First-principles data

With r²SCAN, we obtain for tetragonal MgMnRh₂C [P4/mmm] an electrons per atom (filled shells, Mn 3d) of 5.6, a band centre from the Fermi level (filled shells, Mn 3d) of -2.91 eV, an electrons per atom (filled shells, Rh 4d) of 8.2, a band centre from the Fermi level (filled shells, Rh 4d) of -3.04 eV, an electrons per atom (filled shells, C 2p) of 3.3 and a band centre from the Fermi level (filled shells, C 2p) of -5.63 eV.
Calculations on monoclinic Pb₂PaBr₈ [C2/m] with r2SCAN+rVV10 yield an electrons per atom (filled shells, Br 4p) of 5.3 and a band centre from the valence band top (filled shells, Br 4p) of -3.31 eV.
With r²SCAN, we obtain for monoclinic Y₂AlGe₆ [C2/m] an electrons per atom (filled shells, Ge 4p) of 2.8 and a band centre from the Fermi level (filled shells, Ge 4p) of -3.72 eV.
With r²SCAN, we obtain for orthorhombic Ba₂Ni₂Ag [Immm] an electrons per atom (filled shells, Ba 5p) of 6.0, a band centre from the Fermi level (filled shells, Ba 5p) of -13.95 eV, an electrons per atom (filled shells, Ni 3d) of 9.1, a band centre from the Fermi level (filled shells, Ni 3d) of -1.19 eV, an electrons per atom (filled shells, Ag 4d) of 9.8 and a band centre from the Fermi level (filled shells, Ag 4d) of -5.08 eV.
With r2SCAN+rVV10, we obtain for rhombohedral KYGa₂I₆ [R3] an electrons per atom (filled shells, I 5p) of 5.3 and a band centre from the valence band top (filled shells, I 5p) of -2.51 eV.
Calculations on cubic Co₂PtSe₄ [Fd3̄m] with r²SCAN yield an electrons per atom (filled shells, Co 3d) of 7.8, a band centre from the Fermi level (filled shells, Co 3d) of -1.74 eV, an electrons per atom (filled shells, Pt 5d) of 8.8, a band centre from the Fermi level (filled shells, Pt 5d) of -3.20 eV, an electrons per atom (filled shells, Se 4p) of 4.3 and a band centre from the Fermi level (filled shells, Se 4p) of -4.20 eV.
Calculations on monoclinic Na₂Pb₃ThS₆ [C2/m] with r2SCAN+rVV10 yield an electrons per atom (filled shells, Pb 6s) of 2.0, a band centre from the valence band top (filled shells, Pb 6s) of -6.72 eV, an electrons per atom (filled shells, Pb 6p) of 1.5, an electrons per atom (filled shells, Th 6d) of 2.3, an electrons per atom (filled shells, Th 5f) of 0.7 and a band centre from the valence band top (filled shells, Th 5f) of -1.53 eV.
Calculations on monoclinic RbH₂PO₄ [P2₁/c] with r²SCAN yield an electrons per atom (filled shells, Rb 4p) of 6.0, a band centre from the valence band top (filled shells, Rb 4p) of -8.11 eV, an electrons per atom (filled shells, H 1s) of 0.4, a band centre from the valence band top (filled shells, H 1s) of -7.50 eV, an electrons per atom (filled shells, P 3p) of 1.1 and a band centre from the valence band top (filled shells, P 3p) of -4.89 eV.
With r2SCAN+U, we obtain for K2NaCo(NO2)6 [Fm-3] an electrons per atom (filled shells, O 2p) of 4.5 and a band centre from the valence band top (filled shells, O 2p) of -3.56 eV.
With r2SCAN+U+rVV10, we obtain for cubic Fr₂MoCl₆ [Fm3̄m] an electrons per atom (filled shells, Mo 4d) of 4.4, an electrons per atom (filled shells, Cl 3p) of 5.5 and a band centre from the valence band top (filled shells, Cl 3p) of -1.94 eV.
With r2SCAN+U, we obtain for triclinic Mn₆O₇F₅ [P1] an electrons per atom (filled shells, Mn 3d) of 4.8, a band centre from the valence band top (filled shells, Mn 3d) of -4.12 eV, an electrons per atom (filled shells, O 2p) of 5.0, a band centre from the valence band top (filled shells, O 2p) of -3.55 eV, an electrons per atom (filled shells, F 2p) of 5.7 and a band centre from the valence band top (filled shells, F 2p) of -5.49 eV.
Calculations on monoclinic TmNiO₃ with r2SCAN+U yield an electrons per atom (filled shells, Tm 5d) of 1.2, a band centre from the valence band top (filled shells, Tm 5d) of -3.63 eV, an electrons per atom (filled shells, Ni 3d) of 8.1, a band centre from the valence band top (filled shells, Ni 3d) of -3.69 eV, an electrons per atom (filled shells, O 2p) of 5.0 and a band centre from the valence band top (filled shells, O 2p) of -3.03 eV.
With r²SCAN, we obtain for NiCo2S4 [Fd-3m] an electrons per atom (filled shells, Ni 3d) of 8.7, a band centre from the Fermi level (filled shells, Ni 3d) of -1.98 eV, an electrons per atom (filled shells, Co 3d) of 7.7, a band centre from the Fermi level (filled shells, Co 3d) of -2.00 eV, an electrons per atom (filled shells, S 3p) of 4.5 and a band centre from the Fermi level (filled shells, S 3p) of -4.40 eV.
With r²SCAN, we obtain for tetragonal Ti₂Fe₂RhIrGa₂ [P4̄m2] an electrons per atom (filled shells, Ir 5d) of 8.0, a band centre from the Fermi level (filled shells, Ir 5d) of -3.95 eV, an electrons per atom (filled shells, Ga 4s) of 1.2, a band centre from the Fermi level (filled shells, Ga 4s) of -8.04 eV, an electrons per atom (filled shells, Ga 4p) of 2.5 and a band centre from the Fermi level (filled shells, Ga 4p) of -4.14 eV.
Calculations on tetragonal Sr₄SbTe₂Br [I4/mmm] with r2SCAN+rVV10 yield an electrons per atom (filled shells, Te 5p) of 5.4, a band centre from the valence band top (filled shells, Te 5p) of -2.16 eV, an electrons per atom (filled shells, Br 4p) of 5.7 and a band centre from the valence band top (filled shells, Br 4p) of -4.64 eV.
With r²SCAN, we obtain for trigonal Ti₆Nb₂Mo [P3̄m1] an electrons per atom (filled shells, Ti 3d) of 2.9, a band centre from the Fermi level (filled shells, Ti 3d) of -1.24 eV, an electrons per atom (filled shells, Nb 4d) of 4.5, a band centre from the Fermi level (filled shells, Nb 4d) of -1.53 eV, an electrons per atom (filled shells, Mo 4d) of 5.6 and a band centre from the Fermi level (filled shells, Mo 4d) of -1.60 eV.